First-principles data

reaction Ru(chd)(CO)3* → Ru(CO)3* + chd* on Ru(0001) precovered with 7.5 NH per nm², 1.59 nm² cell, chd: 1,3-cyclohexadiene by optB88-vdW//rev-vdW-DF2 (remark: the same calculation in rev-vdW-DF2 missed its lab check on clean surfaces' barriers; only an estimate, as no saddle converged; the clean surface's value is doubtful) → coverage-induced shift of the transition-state energy from its clean-surface value, both relative to the gas phase 0.95 eV
reaction MoCp(CO)2(NO)* → Mo(CO)2(NO)* + (Cp)* on Mo(321) precovered with 1.8 (Cp) per nm², 1.67 nm² cell by r²SCAN+rVV10//rev-vdW-DF2 (remark: the same calculation in rev-vdW-DF2 missed its lab check on clean surfaces' barriers; the barrier may be far too high, as the path may not begin at the reactant's lowest pose; the clean surface's value is doubtful) → coverage-induced shift of the transition-state energy from its clean-surface value, both relative to the gas phase 0.88 eV
reaction Ir(EtCp)(cod)* → Ir(cyclo[C(CHCH3)CHCHCHCH])(cod)* + H* on Ir(111) precovered with 3.7 NH per nm², 1.61 nm² cell, cod: 1,5-cyclooctadiene by rev-vdW-DF2 (remark: this method missed its lab check on clean surfaces' barriers; the search may have missed a lower arrangement of the layer; it binds differently on the clean surface) → coverage-induced shift of the transition-state energy from its clean-surface value, both relative to the gas phase 0.67 eV
dissociation of adsorbed CO2 into adsorbed CO and O on O-precovered Rh(211) (15.0 O atoms per nm²), 1.07 nm² cell by r²SCAN+rVV10//rev-vdW-DF2 (remark: the same calculation in rev-vdW-DF2 missed its lab check on clean surfaces' barriers; the barrier may be too high, as the path starts above the reactants' lowest state; the layer rearranges into a higher form than its reference, and a lower one may exist; the search may have missed a lower arrangement of the layer; the slab's lower magnetic state isn't used; it binds differently on the clean surface) → coverage-induced shift of the transition-state energy from its clean-surface value, both relative to the gas phase 2.38 eV
reaction Cu(hfac)2* → Cu(CF3C(O)CC(CF3)O)(hfac)* + H* on Al-terminated θ-CuAl2(001) precovered with 21.9 Cu per nm², 1.83 nm² cell, hfac: hexafluoroacetylacetonate by r²SCAN+rVV10//rev-vdW-DF2 (remark: the same calculation in rev-vdW-DF2 missed its lab check on clean surfaces' barriers; the surface itself rearranges; counts from the reactant's rearranged layer; the layer is metastable; it binds differently on the clean surface) → coverage-induced shift of the transition-state energy from its clean-surface value, both relative to the gas phase 1.43 eV
reaction SiH3N(CH3)2* → N(CH3)2* + SiH3* on Si-terminated tetragonal MoSi2(112) precovered with 12.1 O per nm², 1.24 nm² cell by r²SCAN+rVV10//rev-vdW-DF2 (remark: the same calculation in rev-vdW-DF2 missed its lab check on clean surfaces' barriers; the layer has a lower arrangement that the search missed; the surface itself rearranges; may include a further rebuilding of the surface) → coverage-induced shift of the transition-state energy from its clean-surface value, both relative to the gas phase 0.77 eV